Computed values

* ZnNi₂Co₂ (I4/mmm): PBEsol formation energy per atom -0.08 eV/atom
* Na₂GeOS₂ (Cmc2₁): r2SCAN formation energy per atom -1.33 eV/atom
* NdO₂ (Pa-3): PBE formation energy per atom -2.40 eV/atom
* Cr₂TlF₅ (Immm): r²SCAN+U formation energy per atom -2.45 eV/atom
* CoK₂GeO₄ (I-4): r²SCAN+U formation energy per atom -1.84 eV/atom
* HfMgLi₂O₄ (I-4m2): r²SCANh formation energy per atom -3.00 eV/atom
* Cr₄FeLiSe₈ (F-43m): r2SCAN formation energy per atom -0.85 eV/atom
* CoGeF₈ (Imm2): r2SCAN formation energy per atom -2.13 eV/atom
* Co₄YBaP₄ (P4/mmm): r2SCAN formation energy per atom -0.93 eV/atom
* V₁₆Ta₅Sc₃ (P-43m): r2SCAN formation energy per atom 0.07 eV/atom
* Ru₂LaCsO₇ (P4/mmm): PBEsol formation energy per atom -1.68 eV/atom
* RhVO4 (P-421m): r2SCAN formation energy per atom -1.84 eV/atom
* Sc₃B₂N₄ (Immm): r2SCAN formation energy per atom -1.55 eV/atom
* SnMnLi₂ (Fm-3m): PBE formation energy per atom -0.04 eV/atom
* Sr₂RbCsF₆ (R32): r2SCAN formation energy per atom -3.65 eV/atom
* NiHf₃N (Cmcm): r²SCAN+rVV10 formation energy per atom -1.12 eV/atom